First-principles data

Ge3Si7 in R3m
functional: PBEsol
lattice parameter a: 3.888 Å
c-axis length: 47.58 Å
mass per unit volume: 3.314 g/cm3
average nearest-neighbor distance: 2.363 Å

HfZrNi4 in F-43m
functional: r2SCAN
lattice parameter a: 6.890 Å
mass per unit volume: 10.25 g/cm3
average nearest-neighbor distance: 2.573 Å

B5N4P in Imm2
functional: r2SCAN
lattice parameter a: 2.691 Å
b: 13.60 Å
c-axis length: 3.802 Å
mass per unit volume: 3.368 g/cm3
average nearest-neighbor distance: 1.608 Å

BrF2Na in #194, at 16 GPa
functional: r2SCAN
lattice parameter a: 3.329 Å
c-axis length: 11.49 Å
mass per unit volume: 4.243 g/cm3
average nearest-neighbor distance: 1.988 Å
minimum first-shell coordination distance d_min of F: 1.939 Å
maximum first-shell F–neighbour separation r_max: 1.939 Å

La3LuO6 in #156
functional: HSE06
lattice parameter a: 3.844 Å
c-axis length: 12.08 Å
mass per unit volume: 7.387 g/cm3
average nearest-neighbor distance: 2.351 Å

La4O12Ti3 in #148
functional: r2SCAN
lattice parameter a: 5.562 Å
c-axis length: 26.21 Å
mass per unit volume: 6.321 g/cm3
average nearest-neighbor distance: 2.020 Å
minimum first-shell coordination distance d_min of Ti: 1.862 Å
maximum first-shell Ti–neighbour separation r_max: 2.100 Å
experiment: a = 5.551, c = 26.178 Å (12R)

Si7C in Amm2, -3% biaxial strain in the (010) plane
functional: PBEsol
lattice parameter a: 3.520 Å
b: 7.523 Å
c-axis length: 10.04 Å
mass per unit volume: 2.606 g/cm3
average nearest-neighbor distance: 2.119 Å
minimum first-shell coordination distance d_min of Si: 1.972 Å

Co2FeNPd in #123
functional: r2SCAN
lattice parameter a: 3.767 Å
c-axis length: 3.887 Å
mass per unit volume: 8.853 g/cm3
average nearest-neighbor distance: 2.052 Å

S2V3 in #139
functional: r2SCAN+D3(BJ)
lattice parameter a: 3.074 Å
c-axis length: 15.10 Å
mass per unit volume: 5.048 g/cm3
average nearest-neighbor distance: 2.392 Å

Br5CsMgRb2 in #71, -1.5% biaxial strain in the (100) plane
functional: r2SCAN
lattice parameter a: 5.327 Å
b: 7.822 Å
c-axis length: 15.78 Å
mass per unit volume: 3.675 g/cm3
average nearest-neighbor distance: 2.948 Å
minimum first-shell coordination distance d_min of Cs: 3.861 Å

CsPSSe2 in #71, +1.6% uniaxial strain along [100]
functional: HSE06
lattice parameter a: 7.656 Å
b: 9.609 Å
c-axis length: 9.877 Å
mass per unit volume: 3.235 g/cm3
average nearest-neighbor distance: 2.482 Å
minimum first-shell coordination distance d_min of S: 2.140 Å

Pd2Ti3W in #65, at 3 GPa
functional: r2SCAN
lattice parameter a: 4.400 Å
b: 13.08 Å
c-axis length: 3.201 Å
mass per unit volume: 9.743 g/cm3
average nearest-neighbor distance: 2.682 Å
minimum first-shell coordination distance d_min of Pd: 2.724 Å

BMg3N3 in #123
functional: r2SCAN
lattice parameter a: 3.077 Å
c-axis length: 7.846 Å
mass per unit volume: 2.810 g/cm3
average nearest-neighbor distance: 1.749 Å
minimum first-shell coordination distance d_min of N: 1.340 Å
maximum first-shell N–neighbour separation r_max: 2.176 Å
experiment: BMg3N3 (hexagonal, Mg3BN3(I), low-pressure phase, P63/mmc): density = 2.39 g/cm³

Hf2InN in P63/mmc, +2% biaxial strain in the (11-20) plane
functional: r2SCAN
lattice parameter a: 3.274 Å
c-axis length: 15.07 Å
mass per unit volume: 11.72 g/cm3
average nearest-neighbor distance: 2.468 Å
minimum first-shell coordination distance d_min of Hf: 2.247 Å
maximum first-shell Hf–neighbour separation r_max: 2.288 Å
experiment: unstrained Hf2InN (Cr2AlC type, P63/mmc): c = 14.74 Å

CScSeY in #187
functional: PBEsol
lattice parameter a: 3.597 Å
c-axis length: 12.67 Å
mass per unit volume: 5.260 g/cm3
average nearest-neighbor distance: 2.519 Å

HfZrS4 in P-3m1
functional: r2SCAN+D3(BJ)
lattice parameter a: 3.645 Å
c-axis length: 11.70 Å
mass per unit volume: 4.908 g/cm3
average nearest-neighbor distance: 2.548 Å

wurtzite BP
functional: r2SCAN
lattice parameter a: 3.191 Å
c-axis length: 5.296 Å
mass per unit volume: 2.972 g/cm3
average nearest-neighbor distance: 1.959 Å
minimum first-shell coordination distance d_min of B: 1.959 Å
maximum first-shell B–neighbour separation r_max: 1.981 Å
experiment: BP (cubic, F-43m): density = 2.97 g/cm³

Ga4ScTa2 in #139
functional: r2SCAN
lattice parameter a: 6.599 Å
c-axis length: 5.497 Å
mass per unit volume: 9.513 g/cm3
average nearest-neighbor distance: 2.684 Å

BiS2Tl in #166
functional: r2SCAN
lattice parameter a: 4.121 Å
c-axis length: 22.27 Å
mass per unit volume: 7.261 g/cm3
average nearest-neighbor distance: 2.937 Å
Tl–neighbour distance averaged over the 6 closest atoms: 3.205 Å
experiment: a = 4.15 Å (rhombohedral, hexagonal axes)

MgZnO2 in R3m, -2% biaxial strain in the (0001) plane
functional: PBEsol
lattice parameter a: 3.170 Å
c-axis length: 15.95 Å
mass per unit volume: 4.369 g/cm3
average nearest-neighbor distance: 1.954 Å
minimum first-shell coordination distance d_min of Mg: 1.944 Å
maximum first-shell Mg–neighbour separation r_max: 1.967 Å

CdIn2Pd9 in #164
functional: r2SCAN
lattice parameter a: 5.652 Å
c-axis length: 6.920 Å
mass per unit volume: 11.27 g/cm3
average nearest-neighbor distance: 2.812 Å

Nb2Ru in #164
functional: r2SCAN
lattice parameter a: 4.527 Å
c-axis length: 5.531 Å
mass per unit volume: 9.706 g/cm3
average nearest-neighbor distance: 2.748 Å

2H-Se2W in #194, +1.5% biaxial strain in the (0001) plane
functional: r2SCAN+rVV10
lattice parameter a: 3.349 Å
c-axis length: 13.06 Å
mass per unit volume: 8.945 g/cm3
average nearest-neighbor distance: 2.541 Å
minimum first-shell coordination distance d_min of Se: 2.541 Å
maximum first-shell Se–neighbour separation r_max: 2.541 Å
experiment: unstrained Se2W (2H, P63/mmc): a = 3.282, c = 12.937 Å; unstrained Se2W (P63/mmc): density = 9.32 g/cm³

O8Sr6Zr in #225, at 2 GPa
functional: r2SCAN
lattice parameter a: 10.09 Å
mass per unit volume: 4.811 g/cm3
average nearest-neighbor distance: 2.343 Å
minimum first-shell coordination distance d_min of O: 2.137 Å
maximum first-shell O–neighbour separation r_max: 2.523 Å
volume change: -2.029 %